Q: What does SCAN+rVV10 give for In substituting for V in scheelite-type YVO4 (I41/a) (1 in 4) (remark: doubtful: it includes the strain energy of another functional's geometry)?
A: The ΔE_sub is 7.9 eV.